Simulation summary

Mg$_{3}$TaRh$_{4}$ (R$\bar{3}$m) / r2SCAN / imaginary part of the dielectric constant due to interband transitions at 3 eV 14 / imaginary part of the dielectric constant due to interband transitions at 5 eV 10
Ba$_{2}$Pt$_{4}$AuIn$_{3}$ (P$\bar{4}$m2) / r2SCAN / average Bader volume per Ba atom 25.6 Å^3 / average Bader volume per Pt atom 26.8 Å^3 / average Bader volume per Au atom 23.9 Å^3 / average Bader volume per In atom 19.5 Å^3
tin selenide (R3m) / r2SCAN+rVV10 / energy separation between the two highest valence bands 2.40 eV
PdGeIrO6 (P-31c) / r2SCAN / shortest Ge–O distance 1.89 Å / shortest Ir–O distance 1.95 Å / shortest Pd–O distance 2.09 Å
cubic GaMo$_{4}$S$_{8}$ / r2SCAN / average Bader volume per Ga atom 12.6 Å^3 / average Bader volume per Mo atom 12.8 Å^3 / average Bader volume per S atom 21.3 Å^3
V2TeSe3 (Pm) / r2SCAN+rVV10 (remark: metallic, and in good metals electrons carry most of the heat) / B/G 1.73 / longitudinal acoustic velocity 3.48 km s⁻¹ / transverse acoustic velocity 1.99 km s⁻¹ / Debye velocity 2.21 km s⁻¹ / Debye temperature T$_{D}$ 236 K / minimum phonon thermal conductivity 0.53 W/m·K
NaTlCaBr$_{4}$ (Imma) / r2SCAN+rVV10 / thallium 6s occupation number per atom 2.0 / occupied Tl 6s band center relative to the valence band maximum -3.31 eV / thallium 6p occupation number per atom 0.8 / bromine 4p occupation number per atom 5.6 / occupied Br 4p band center relative to the valence band maximum -1.79 eV
NaCaPuBr$_{6}$ (P$\bar{3}$1c) / r2SCAN+rVV10 / density of states effective mass for electrons 19 m₀ / CB effective density of states at 300 K 2.2e+21 cm^-3 / energy offset of the next same-spin conduction band 0.00 eV / E$_{CBM}$(opposite spin) − E$_{CBM}$ 1.67 eV / hole density-of-states effective mass 24 m₀ / valence band effective density of states N$_{v}$ at 300 K 2.9e+21 cm^-3
Fe3Pu(BO3)4 (C2) / r2SCAN+U / density of states effective mass for electrons 33 m₀ / CB effective density of states at 300 K 4.7e+21 cm^-3 / energy offset of the next same-spin conduction band 0.01 eV / hole density-of-states effective mass 25 m₀ / valence band effective density of states N$_{v}$ at 300 K 3.2e+21 cm^-3 / energy separation to the next valence band of the same spin 0.20 eV
Y$_{3}$Sc$_{2}$Sn$_{3}$ (P6$_{3}$/mcm) / r2SCAN (remark: metallic, and in good metals electrons carry most of the heat) / B/G 1.37 / longitudinal acoustic velocity 4.98 km s⁻¹ / transverse acoustic velocity 3.03 km s⁻¹ / Debye velocity 3.34 km s⁻¹ / Debye temperature T$_{D}$ 335 K / minimum phonon thermal conductivity 0.69 W/m·K
Sc$_{2}$AuZn$_{3}$ (Pmm2) / r2SCAN / imaginary part of the dielectric constant due to interband transitions at 0.5 eV 66 / imaginary part of the dielectric constant due to interband transitions at 0.75 eV 57 / imaginary part of the dielectric constant due to interband transitions at 1 eV 32 / imaginary part of the dielectric constant due to interband transitions at 1.25 eV 21 / imaginary part of the dielectric constant due to interband transitions at 1.5 eV 16 / imaginary part of the dielectric constant due to interband transitions at 2 eV 13
CaPtAu$_{3}$ (Cmcm) / r2SCAN / mean imaginary part of the interband dielectric function from 800 to 2500 nm 26
TlPbCeCl$_{6}$ (P$\bar{3}$1c) / r2SCAN+U / net magnetization 0.11 μB/atom
Sr$_{2}$InBi$_{4}$ (I4/mmm) / r2SCAN+rVV10 / imaginary part of the dielectric constant due to interband transitions at 0.5 eV 73 / imaginary part of the dielectric constant due to interband transitions at 0.75 eV 35 / imaginary part of the dielectric constant due to interband transitions at 1 eV 27 / imaginary part of the dielectric constant due to interband transitions at 1.25 eV 24 / imaginary part of the dielectric constant due to interband transitions at 1.5 eV 16 / imaginary part of the dielectric constant due to interband transitions at 2 eV 11
Sr6CdSn(BO3)6 (R-3) / r2SCAN / B/G 1.97 / longitudinal acoustic velocity 5.56 km s⁻¹ / transverse acoustic velocity 3.06 km s⁻¹ / Debye velocity 3.41 km s⁻¹ / Debye temperature T$_{D}$ 437 K / minimum phonon thermal conductivity 1.2 W/m·K
C$_{18}$H$_{6}$Br$_{2}$N$_{2}$O$_{2}$ (P2$_{1}$/c) / r2SCAN+rVV10 / conduction-band effective mass along a 1.8 m₀ / effective mass of electrons along the ab-plane normal 12 m₀ / electron effective mass along b 20 m₀